Computed values

- amorphous Si3N4 with 4.3 NH2 and 4.3 NH per nm², reaction N-H* + MoO2Cl2 → N-MoO2Cl* + HCl at a full inhibitor layer of benzotriazole (bound by benzotriazole + NH2* → C6H4N3* + NH3; 3.4 per nm²), 1.16 nm² cell: optB88-vdW//r2SCAN+rVV10 (remark: not checked against measurements; a higher saddle may lie on the way; an unconfirmed saddle; its edge-sharing tetrahedra may be unusually reactive; one patch of a glass that a learned potential made; the slab has a lower form) transition-state energy (relative to the separated reactants) 0.88 eV, activation barrier (from the adsorbed state) 1.75 eV
- bare Pt(111) slab, reaction [C6H15O3Si]* + Ru(tmm)(CO)3 → [C6H15O3Si]Ru(tmm)(CO)2* + CO (Ru(tmm)(CO)3 = tricarbonyl(trimethylenemethane)ruthenium) at a full inhibitor layer of trimethoxy(propyl)silane (bound by Si(nPr)(OMe)3 → SiC6H15O3* + ½ H2; 1.8 per nm²), lateral cell area: 1.67 nm²: optB88-vdW//r2SCAN+rVV10 (remark: not checked against measurements; an unconfirmed saddle) transition-state energy (relative to the separated reactants) 1.07 eV, activation barrier (from the adsorbed state) 1.78 eV
- amorphous HfO2 with 6.7 OH/nm², reaction [C4H9N]H* + HfCp(NMe2)3 → [C4H9N]Hf(C5H5)(NMe2)2* + HNMe2 (HfCp(NMe2)3 = (cyclopentadienyl)tris(dimethylamido)hafnium) at a full inhibitor layer of butylamine (bound by BuNH2 + OH* → C4H10N* + H2O; 4.2 per nm²), lateral cell area: 1.19 nm²: rev-vdW-DF2//r2SCAN+rVV10 (remark: not checked against measurements; a higher saddle may lie on the way; one patch of a glass that a learned potential made) transition-state energy (relative to the separated reactants) 2.44 eV, activation barrier (from the adsorbed state) 3.19 eV
- bare W(110) slab, reaction Ru(EtCp)2 → C14H17Ru* + H* (by C-H scission; Ru(EtCp)2 = bis(ethylcyclopentadienyl)ruthenium) at a full inhibitor layer of butanethiol (bound by BuSH → C4H9* + S* + ½ H2; 2.7 per nm²), less one molecule per cell,, lateral cell area: 1.48 nm²: rev-vdW-DF2//r2SCAN+rVV10 (remark: not checked against measurements) transition-state energy (relative to the separated reactants) -0.38 eV, activation barrier (from the adsorbed state) 1.03 eV, shift of the transition-state energy by the inhibitor (inhibited less uninhibited surface, each at its best site) 3.07 eV
- bare Ru(0001) slab, reaction Ru(EtCp)(NC4H4) → C11H12NRu* + H* (by C-H scission; Ru(EtCp)(NC4H4) = (ethylcyclopentadienyl)(pyrrolyl)ruthenium) at a full inhibitor layer of bis(dimethylamino)dimethylsilane (bound by SiMe2(NMe2)2 → SiC6H17N2* + ½ H2; 1.9 per nm²), lateral cell area: 1.57 nm²: rev-vdW-DF2//r2SCAN+rVV10 (remark: not checked against measurements; an unconfirmed saddle) transition-state energy (relative to the separated reactants) 0.88 eV, activation barrier (from the adsorbed state) 1.52 eV, shift of the transition-state energy by the inhibitor (inhibited less uninhibited surface, each at its best site) 3.95 eV
- a-MoO3 surface (4.1 OH nm⁻²) representing the native oxide of molybdenum, reaction O-H* + HfCl4 → O-HfCl3* + HCl at a full inhibitor layer of (dimethylamino)trimethylsilane (bound by SiMe3(NMe2) + H* → SiC3H9* + C2H7N; 2.7 per nm²), less one molecule per cell,, lateral cell area: 1.46 nm²: optB88-vdW//r2SCAN+rVV10 (remark: not checked against measurements; a surface atom is drawn up, over an unknown barrier; an unconfirmed saddle; one patch of a glass that a learned potential made) transition-state energy (relative to the separated reactants) -0.67 eV, activation barrier (from the adsorbed state) 0.61 eV, shift of the transition-state energy by the inhibitor (inhibited less uninhibited surface, each at its best site) -0.01 eV
- amorphous Al2O3 with 7.2 OH per nm², reaction W(CO)6 → W(CO)5* + CO, 1.11 nm² cell: HSE06-D3(BJ)//r2SCAN+rVV10 (remark: r2SCAN+rVV10 missed its lab check on barriers; one patch of a glass that a learned potential made; other bonds change too; the slab has a lower form) transition-state energy (relative to the separated reactants) 0.47 eV
- bare Cu(111) slab, reaction C6H4N3* + H2 → benzotriazole + H* at a full inhibitor layer of benzotriazole (bound by benzotriazole → C6H4N3* + ½ H2; 4.7 per nm²), lateral cell area: 1.48 nm²: rev-vdW-DF2//r2SCAN+rVV10 (remark: r2SCAN+rVV10 missed its lab check on layers' densities and losses) transition-state energy (relative to the separated reactants) 0.55 eV, largest barrier from a minimum on the path itself 0.33 eV, reaction energy (from the separated reactants to the adsorbed products) -0.37 eV